DFT results

Formula  Symmetry  Theory  V/N [Å3/atom]
Rb3VTe2Se2  Fmm2  r2SCAN+rVV10  37.6
Bi6NbO12  R-3  r²SCAN  15.3